formula	space group	case	method	result	experiment
sodium beryllium nitride NaBe₄N₃	P4/mmm, no. 123	-	r2SCAN meta-GGA	density 2.56 g/cm³; energy above competing phases 67 meV/atom; cohesive energy 4.80 eV/atom	-
MnWI5	Ama2	-	r2SCAN+U+rVV10	volume 39.5 Å³/atom	-
D023 TiAl3	I4/mmm	-	r2SCAN meta-GGA	formation energy -0.44 eV/atom	TiAl3 (DO22, I4/mmm): formation enthalpy -146.4 kJ/mol (298 K)
double perovskite Ba₂MgMoO₆	-	gap: G0W0	the Bethe-Salpeter equation (on r2SCAN's bands, from G0W0's gap)	calculated photon energy of the first bright exciton (counted from G0W0's gap) 3.46 eV	-